{"formula": "F2 adsorbate on θ-TaN(0001) with 100% NH occupancy of the next N layer sites", "case": "coverage 1.12 per nm², reacted: split into 2 × F (on Ta), 1 F-F bond opened", "xc": "RPBE", "remark": "not checked against measurements; an idealized termination", "reaction energy for chemisorption from the gas, with reaction at the surface (negative = exothermic) [eV]": -6.61}
{"formula": "F on O's site in amorphous In-Ga-Zn oxide (In:Ga:Zn = 1:4:1)", "case": "at an O site originally bonded to Ga at 1.91 Å, Zn at 1.92 Å, In at 2.44 Å", "xc": "r²SCAN", "remark": "a learned potential made the glass; not checked against measurements; one site in one model", "(+/−) charge transition level below the CBM [eV]": -0.66}
{"formula": "gas-phase reaction CH3CH2SH + Si(O)(OSiH3)3 → CH2CH2SH + Si(OH)(OSiH3)3", "case": "second reactant: a molecular model of a non-bridging oxygen, which is an Si-O radical; surface modeled: silica", "xc": "transition-state theory with Eckart tunneling on ωB97M-V//ωB97X-D3(BJ)", "remark": "not checked against measurements; overstated, as the saddle lies below the reactants", "log₁₀[k_∞(100 °C)/(cm³ molec⁻¹ s⁻¹)]": -15.1, "log₁₀[k_∞(200 °C)/(cm³ molec⁻¹ s⁻¹)]": -15.5, "log₁₀[k_∞(300 °C)/(cm³ molec⁻¹ s⁻¹)]": -15.7, "log₁₀[k_∞(400 °C)/(cm³ molec⁻¹ s⁻¹)]": -15.8}
{"formula": "reactant complex of the gas-phase reaction Mo(MeCp)(CO)(NO) + Si(OH)(NH2)3 → MoH(OSi(NH2)3)(MeCp)(CO)(NO)", "case": "singlet; second reactant: a molecular model of a silanol on nitride; surface modeled: silicon nitride", "xc": "r2SCAN-D4//ωB97X-D3(BJ)", "remark": "not checked against measurements", "relative enthalpy at 298 K (vs. separated reactants) [kJ mol⁻¹]": -162.9}